{"formula": "C4H6Ag2F6O7S2", "sg": "P-1", "xc": "r²SCAN+rVV10", "formation energy [eV per atom]": -1.04}
{"formula": "trigonal WTaC", "sg": "P3m1", "xc": "DFT (r2SCAN)", "Ta 5d projected DOS at the Fermi level (states/eV per Ta atom)": 0.39, "W 5d projected DOS at the Fermi level (states/eV per W atom)": 0.50, "C 2p projected DOS at the Fermi level (states/eV per C atom)": 0.057}
{"formula": "orthorhombic Ni₂SiP", "sg": "Pbca", "xc": "DFT (r2SCAN)", "average atomic basin volume of nickel from Bader analysis [Å³]": 11.1, "average atomic basin volume of silicon from Bader analysis [Å³]": 11.7, "average atomic basin volume of phosphorus from Bader analysis [Å³]": 15.2}
{"formula": "tetragonal AgK₅I₄", "sg": "I4/mmm", "xc": "r²SCAN+rVV10", "average volume per atom [Å3/atom]": 42.5}